Relaxed structures from a DFT study of an interstitial O2 molecule in amorphous In-Ga oxide (In:Ga = 1:5)

They can include metastable forms and reference structures, such as a clean host or a free molecule. Learned potentials proposed many of the starting structures, and made any amorphous part.

A periodic cell (Ga60In12O110, charge -2), relaxed in HSE06:
182
Lattice="13.0556 0 0 0 13.0556 0 0 0 13.0556" pbc="T T T"
In 7.933 7.729 0.053
Ga 9.64 10.123 0.072
O 7.853 1.137 0.209
Ga 11.349 6.861 0.228
O 11.409 9.533 0.215
O 9.159 11.836 0.247
O 11.664 4.984 0.278
O 9.55 6.428 0.509
Ga 0.401 4.557 0.626
In 1.992 7.683 0.738
O 0.153 2.714 0.822
Ga 4.52 9.279 0.751
O 5.773 3.411 0.894
O 4.531 0.683 0.994
O 2.071 5.527 0.997
Ga 4.153 2.471 1.064
Ga 5.497 5.216 1.089
O 7.133 5.92 1.073
O 3.799 10.944 1.207
O 8.572 9.228 1.337
O 9.215 3.728 1.41
O 6.479 12.086 1.43
Ga 1.52 11.037 1.734
O 12.628 11.229 1.746
O 10.159 0.699 1.794
Ga 8.669 5.424 1.833
Ga 12.256 9.349 1.946
O 11.54 7.565 2.024
O 3.784 8.159 1.986
O 1.125 9.181 2.016
Ga 4.759 12.258 2.097
In 8.43 12.235 2.224
O 3.062 3.132 2.336
O 0.025 0.657 2.388
Ga 11.569 12.624 2.534
O 4.547 5.622 2.601
Ga 0.077 2.496 2.715
O 0.414 4.418 2.712
Ga 2.762 4.959 2.658
In 9.387 2.305 2.91
O 6.629 7.797 2.9
O 10.231 11.359 2.999
Ga 7.871 9.062 3.07
Ga 4.916 7.383 3.241
O 2.049 11.887 3.262
O 9.301 5.922 3.482
O 8.113 0.794 3.611
O 11.406 2.744 3.636
Ga 10.597 7.285 3.553
O 7.601 10.799 3.59
O 1.442 6.827 3.701
O 7.629 3.743 3.815
O 12.166 9.369 3.902
O 4.718 11.933 3.893
Ga 0.884 0.13 4.039
O 9.481 8.689 3.97
O 1.336 1.97 4.129
Ga 0.282 5.557 4.175
O 4.751 2.099 4.318
Ga 3.035 2.685 4.409
Ga 10.535 10.18 4.374
O 2.778 4.566 4.507
In 1.048 8.674 4.479
O 12.149 12.709 4.486
Ga 6.172 11.049 4.702
Ga 6.142 3.113 4.79
O 11.741 6.468 4.772
Ga 8.518 4.966 4.878
O 4.096 7.21 4.908
Ga 3.18 11.515 4.933
O 5.697 9.371 4.963
O 2.739 9.687 5.138
Ga 11.595 3.447 5.309
Ga 7.961 0.504 5.388
O 9.796 3.832 5.594
O 0.096 4.358 5.625
O 5.499 4.654 5.614
O 1.888 12.686 5.617
Ga 3.811 5.563 5.748
Ga 4.277 8.81 5.867
O 6.846 12.242 5.938
O 10.36 11.042 5.967
Ga 11.191 12.683 6.042
O 9.664 0.739 6.086
O 7.356 2.173 6.063
O 7.936 5.826 6.36
O 2.675 2.695 6.535
Ga 11.76 7.316 6.493
O 0.298 8.204 6.473
O 10.274 8.406 6.599
O 4.224 11.515 6.589
Ga 9.547 2.465 6.857
O 11.444 2.487 6.872
Ga 1.365 3.938 6.957
O 2.315 5.486 7.048
O 12.611 0.008 7.248
Ga 6.304 5.376 7.213
Ga 1.281 12.366 7.296
O 5.067 1.188 7.399
O 4.651 6.325 7.387
Ga 5.693 12.504 7.413
Ga 10.161 10.036 7.624
O 7.555 8.59 7.656
O 4.545 8.975 7.696
O 11.132 6.208 7.794
In 9.049 7.035 7.806
Ga 3.397 1.7 7.901
Ga 6.825 2.057 7.889
O 8.093 9.909 7.931
O 1.867 10.751 7.875
O 6.03 3.72 8.121
Ga 12.46 1.691 8.158
O 11.985 10.425 8.192
Ga 3.708 10.571 8.286
O 7.242 0.323 8.403
O 8.707 2.631 8.443
In 0.594 9.151 8.357
O 1.972 0.593 8.496
O 0.585 3.135 8.476
Ga 3.138 6.341 8.516
O 9.907 11.825 8.584
Ga 5.901 8.049 8.717
O 6.832 6.354 8.77
O 2.216 7.865 8.93
O 5.143 11.62 8.945
O 9.884 8.78 9.25
O 11.395 0.966 9.408
Ga 11.605 11.86 9.436
O 9.278 5.727 9.46
Ga 8.571 12.703 9.495
O 3.925 2.378 9.583
Ga 4.957 3.937 9.592
Ga 11.156 5.737 9.631
O 3.481 5.005 9.779
O 0.04 5.737 9.758
Ga 8.367 9.6 10.013
O 4.593 7.498 10.121
O 6.526 9.192 10.091
In 9.981 2.418 10.193
O 11.367 3.925 10.156
O 3.305 10.195 10.153
Ga 1.302 0.468 10.296
Ga 0.184 3.859 10.263
O 12.963 8.681 10.302
O 0.224 12.079 10.309
Ga 7.745 5.358 10.368
Ga 6.013 10.971 10.411
O 7.823 11.341 10.463
Ga 3.012 8.415 10.602
Ga 11.078 8.857 10.697
O 6.329 4.139 10.779
O 9.07 0.727 10.903
O 11.087 10.741 10.939
O 0.452 1.966 10.995
Ga 0.306 7.008 11.093
O 2.859 0.188 11.227
O 11.207 7.02 11.246
Ga 4.01 1.594 11.269
O 7.241 6.742 11.432
O 2.159 6.988 11.502
O 5.782 1.32 11.614
O 8.772 3.966 11.601
Ga 5.505 7.22 11.672
O 9.093 9.04 11.722
O 0.954 4.452 11.855
In 2.933 4.996 11.874
In 3.241 11.284 11.987
O 5.337 11.65 11.955
O 10.695 2.313 12.38
In 7.077 2.866 12.35
O 3.509 2.961 12.408
In 12.528 11.273 12.359
Ga 12.475 1.688 12.546
O 3.176 9.062 12.501
O 11.671 0.057 12.673
O 4.624 5.921 12.668
Ga 9.71 0.521 12.792
Ga 6.238 0.048 12.94
Ga 10.172 4.013 12.876
O 5.923 8.556 12.912
O 0.099 7.234 12.969
O 1.437 11.37 12.971
